Q: What does GGA-PBEsol give for a neutral cesium monovacancy (V(Cs)) (site 1 of 2) in monoclinic Cs2AcLaS4 [P2/m] (32-atom cell) (remark: doubtful: the moment doesn't fit the electron count, so bands are partly filled on this k-mesh)?
A: The total magnetic moment per cell is 0.737 μB and the highest spin moment of any atom is 0.055 μB.

Task: estimate the r²SCAN result for an arsenic atom occupying a sulfur lattice site (As(S)) in orthorhombic RbKS [Pnma] (1 in 8).
Answer: total magnetic moment per cell 1 μB and highest spin moment of any atom 0.664 μB